## Se8VW3 (Pmm2)
r2SCAN+D3(BJ) results
electronic DOS in a window of about ±0.4 eV centered on the Fermi energy: 0.279 states/eV per atom

## Nb11W (Cmmm)
HSE12s results
electronic DOS in a window of about ±0.4 eV centered on the Fermi energy: 1.146 states/eV per atom

## N2OTaY (Ima2)
DFT (PBEsol) results
ρ: 8.530 g/cc
mean distance to the closest neighbouring atom: 2.072 angstrom
unit-cell parameter a: 7.769 angstrom
b-axis length: 5.582 angstrom
c-axis length: 5.635 angstrom
shortest Ta nearest-neighbor distance: 2.006 angstrom

## ordered Sb2.5P3As0.5Ga (R3m), on the lattice of In5Ga2P6As
DFT (PBEsol) results
mean distance to the closest neighbouring atom: 2.608 angstrom
⟨d⟩ from the Sb site to its 4 NNs: 2.703 angstrom

## InIr2Y (P63/mmc), +3% uniaxial strain along [1-100]
r2SCAN meta-GGA results
strain energy: 6.289 meV atom⁻¹
longitudinal stress in uniaxial tension (+) or compression (−): 3.180 GPa

## Ta4Co7Ag (R-3m), -3% uniaxial strain along [1-100], other dimensions held
HSEsol results
net magnetization: 1.31 μB per atom

## CuNi3Pd2Sn2 (Pm)
r2SCAN meta-GGA results
ρ: 10.21 g/cc
mean distance to the closest neighbouring atom: 2.591 angstrom
unit-cell parameter a: 5.357 angstrom
b-axis length: 4.387 angstrom
c-axis length: 5.439 angstrom
conventional unit cell angle β: 118.7 deg

## AsPbSe (Pnna)
rev-vdW-DF2 results
electronic DOS in a window of about ±0.4 eV centered on the Fermi energy: 0.422 states/eV per atom

## Co3PRh (Pm-3m)
DFT-LDA results
electronic DOS in a window of about ±0.2 eV centered on the Fermi energy: 1.738 states/eV per atom
electron spin polarization in an energy window around E_F: -61.15 %
maximum spin magnetic moment on a single atom: 1.278 μB

## Mg2V2O7 (magnesium pyrovanadate) (P-1), -3% biaxial strain in the (001) plane
r2SCAN meta-GGA results
remark: doubtful
electron effective mass: 5.00 m₀

## ordered Mg0.5Zn0.5Se (Pmn21)
MS2 results
remark: doubtful: it includes the strain energy of another functional's geometry
energy relative to the I-42d ordering: 1.547 meV atom⁻¹

## As2Te (P-3m1), -0.75% uniaxial strain along [1-100]
rev-vdW-DF2 results
cell volume per atom: 25.0 Å³/atom